DFT results

Task: estimate the PBEsol result for a two-dimensional crystal of HgI₂.
Answer: lowest optical phonon at the zone centre (negative if imaginary) 21.67 cm⁻¹

Task: estimate the r²SCAN result for WC-type NNb (space group P6̄m2, no. 187) ((0001) in-plane biaxial strain of +0.5%).
Answer: lowest optical phonon at the zone centre (negative if imaginary) 512.9 cm⁻¹

Q: What does MACE-MPA-0 (machine-learned potential) give for L10 PdZn (space group P4/mmm) (+2% uniaxial strain along [100])?
A: The lowest optical phonon at the zone centre (negative if imaginary) is 151.4 cm⁻¹.

Q: What does PBE give for trigonal Al₂AsSb (space group P3m1, no. 156) (+4.5% [11̄00] uniaxial strain, lateral dimensions fixed)?
A: The lowest optical phonon at the zone centre (negative if imaginary) is 55.07 cm⁻¹.

Q: What does PET-OMAD-S+D3(BJ) (machine-learned potential) give for trigonal Ga₄S₂SeTe (space group P3m1, no. 156)?
A: The lowest optical phonon at the zone centre (negative if imaginary) is 21.22 cm⁻¹.

Task: estimate the MACE-MPA-0 (machine-learned potential) result for tetragonal Co₃Mn₅Pt₂ (space group P4/mmm, no. 123).
Answer: lowest optical phonon at the zone centre (negative if imaginary) 63.98 cm⁻¹

Task: estimate the SevenNet-0 (machine-learned potential) result for tetrataenite (FeNi).
Answer: lowest optical phonon at the zone centre (negative if imaginary) 172.8 cm⁻¹

Task: estimate the LDA result for trigonal Al₃As₂P (space group P3m1, no. 156).
Answer: lowest optical phonon at the zone centre (negative if imaginary) 68.21 cm⁻¹